DFT results

Task: estimate the r2SCAN+rVV10 result for monoclinic C10H20N4O6 (No. 14).
Answer: energy of formation -0.5 eV/atom

Q: What does r2SCAN meta-GGA give for CrPd9Al2 (P4/mmm)?
A: The nearest neighbours (Pd–Al) is 2.72 Å, the nearest neighbours (Pd–Pd) is 2.72 Å and the nearest neighbours (Cr–Pd) is 2.75 Å.